Au3CoIn2 (P3m1)
functional: PET-OMat-S (machine-learned potential)
lowest optical phonon at the zone centre (negative if imaginary): 30.89 cm⁻¹

VRuCoSi3 (Pmm2)
functional: MACE-MPA-0 (machine-learned potential)
formation energy: -0.34 eV/atom

Zr4Au4AlGa3 (P-43m)
functional: HSE06
theoretical smallest direct gap: 0.982 eV
median energy of the optical transitions: 3.116 eV

Ag2 In1 Mg1 Sr12 (Cmmm, #65)
functional: mBEEF
density of states within about 0.4 eV of the Fermi level: 0.949 states/eV per atom